First-principles data

At the HSE06 level, a Hf atom (bonded to 7 O at 2.07 to 2.30 Å; 4.0 Å into the amorphous HfO2 from the SiO2/HfO2 interface nearest the channel's upper face) in a stack of HfO2/SiO2 gate stack on Si(001) (remark: one small model of the interface) shows an intrinsic-atomic-orbital (IAO) charge of Hf (ground state) of 1.55 e.
According to HSE06, a Hf atom (bonded to 6 O at 2.10 to 2.60 Å and 1 Hf at 3.56 Å; 1.8 Å from the defect's centre; 6.4 Å into the monoclinic HfO2 from the other interface) at an O vacancy (charge -2; 5.9 Å into the monoclinic HfO2 from the interface) in a stack of m-phase HfO2(001) on an amorphous SiO2 layer (remark: one small model of the interface) has an intrinsic-atomic-orbital (IAO) charge of Hf (ground state) of 1.06 e.